Calculated properties

Q: What does scalar-relativistic r²SCAN give for an isolated neutral Li–In atom pair (head-on approach along the lowest potential curve found, at the stated c.m. energy) (remark: not checked against measurements)?
A: The classical turning point at 1000 eV is 0.330 Å and the classical turning point at 3000 eV is 0.1976 Å.

Task: estimate the detailed balance with unit sticking on r²SCAN+rVV10//rev-vdW-DF2 result for MoO2Br2 on Si-terminated tetragonal MoSi2(112) (remark: the same calculation in rev-vdW-DF2 missed its lab check on binding energies; some starts fell apart, so it may be short-lived).
Answer: desorption rate constant at 200 °C, log10(k/s⁻¹) -16.6, desorption rate constant at 300 °C, log10(k/s⁻¹) -10.6 and desorption rate constant at 400 °C, log10(k/s⁻¹) -6.4

Task: estimate the TASK on r²SCAN geometries result for InGaZnO4 (R3m) with [Ti_Zn] = 7.7×10²⁰ cm⁻³ (6.25% of all Zn sites) (crystalline, separate Ga and Zn layers, periodic dopants (q = 0), undoped r2SCAN cell, w/o SOC) (remark: not checked against measurements).
Answer: mean energy of the third-lowest Ti d level in the conduction band (above the valence band edge) 5.33 eV, bottom of the third-lowest Ti d level in the conduction band (above the valence band edge) 5.12 eV, top of the third-lowest Ti d level in the conduction band (above the valence band edge) 5.52 eV, filling of the third-lowest Ti d level in the conduction band 0.0 % and share on Ti of the third-lowest Ti d level in the conduction band 54 %

Q: What does r²SCAN with a full core hole give for an O atom (neighbours Ga at 1.90 Å (which has 4 O), In at 2.13 Å (6 O), In at 2.13 Å (5 O), In at 2.49 Å (6 O)) in amorphous In-Ga-O with In:Ga = 3:1 (undefected host, quenched structure no. 2, broadening width 1 eV, energies corrected to reproduce the experimental peak in ZnO) (remark: such values missed their lab check; a learned potential made the glass)?
A: The O K-edge XANES onset energy at σ = 0.25 Mb is 532.25 eV, the centroid energy of the O K-edge absorption spectrum between 528 and 548 eV is 538.11 eV, the O K-edge XAS peak position (1st of 2 peaks) is 534.9 eV and the O K-edge absorption peak energy (2nd of 2 peaks) is 537.6 eV.